r2SCAN+rVV10 predicts that an O vacancy near the interface of HfO2/SiO2 on Si(001) (model 2) (2.6 Å into the amorphous SiO2 from interface 1, the upper (001) face of Si against SiO2, total charge 0, reaction: Si-Si + H2O → Si-OH + H-Si) (remark: one path at one site in one model; may include a change elsewhere in the stack; not checked against measurements) has an EIS − E(site⁰) − E(H2O, gas) of -0.42 eV, an ETS − E(site⁰) − E(H2O, gas) of 0.53 eV and a relative energy of the final state (zero: separated neutral site and H2O gas molecule) of -2.92 eV.

HISS gives an ordinary Si-Si bond close to the interface of SiO2 with Si0.75Ge0.25(001) coherently strained to Si (1.5 Å into the Si0.75Ge0.25 from interface 1, total charge 0, reaction: Si-Si + H2O → Si-OH + H-Si) (remark: one path at one site in one model; not checked against measurements) an EIS − E(site⁰) − E(H2O, gas) of -0.08 eV and a relative energy of the final state (zero: separated neutral site and H2O gas molecule) of -0.05 eV.

HSE predicts that an O vacancy near the interface of HfO2/SiO2 on Si0.75Ge0.25(001) strained to Si (0.7 Å into the amorphous SiO2 from interface 1, the upper (001) face of Si0.75Ge0.25 against SiO2, total charge 0, reaction: Si-Si + H2O → Si-OH + H-Si) (remark: one path at one site in one model; not checked against measurements) has an EIS − E(site⁰) − E(H2O, gas) of 0.04 eV, an ETS − E(site⁰) − E(H2O, gas) of 0.71 eV and a relative energy of the final state (zero: separated neutral site and H2O gas molecule) of -1.43 eV.